According to DFT-r2SCAN, trigonal NpNa2Rb3F9 [P-3m1] has an energy above hull of 47 meV/atom, a cohesive energy of 4.42 eV/atom and a density of 4.39 g/cm³.